First-principles data

PbZnSSe (space group P3m1), +0.75% uniaxial strain along [1-100] by PBE+D3(BJ) → mean transverse strain -0.208 %